crystal & symmetry & system & theory & remark & result \\
\hline
Bi2AuY & C2/m, no. 12 & In_{Au} defect, 1 in every 8 substituted & GGA-PBEsol & - & lattice constant a 6.545 Å; lattice constant b 6.546 Å; lattice constant c 10.12 Å; mean distance from the doped site to its 12 nearest neighbours 3.171 Å; change in volume per atom 0.894 % \\
SnCuScS3 & Cmc21, no. 36 & (110) slab, 10.8 Å thick film & GGA-PBEsol & - & electron affinity 3.9 eV \\
TiLi2N2 & P-3m1, no. 164 & (11-20) slab, 7.6 Å thick film & HSE06 & - & calculated band gap 2.1 eV \\
ordered Ta0.5Nb0.5P & Pm, no. 6 & - & r²SCAN & - & density of states within about 0.4 eV of the Fermi level 0.463 states/eV per atom; energy of mixing from TaP and NbP in the Cmcm structure 0.094 meV/atom \\
Al3CuNi & R3m, no. 160 & (11-20) slab, 5.5 Å thick film & HISS & - & work function 4.4 eV \\
PdTa & P4/nmm, no. 129 & Pb_{Ta} defect, 1 in every 16 substituted & r²SCAN+SOC & doubtful: it includes the strain energy of another functional's geometry & substitution energy 1.3 eV \\
Mg2Pb5S4Se3 & R3m & neutral S-on-Se antisite (site 2 of 3), 42-atom cell & HSEsol & - & calculated widest gap near the Fermi level 0.743 eV; calculated gap between filled and empty levels 0.743 eV \\
NiCo2AgF8 & - & (010) surface slab, thickness ≈ 10 Å, indices referred to the ordered cell, Cl substituted for the outermost F & GGA-PBEsol & - & work function 6.1 eV \\